Computed values

- Ti4SiC2Sb (11-20) surface (No. 187), 6.2 Å thick layer: vdW-DF (remark: doubtful: it includes the strain energy of another functional's geometry) surface energy 1.8 J/m²
- Cd4SnS5 (110) surface (No. 139), 10.9 Å thick layer: r2SCAN surface energy 0.3 J/m²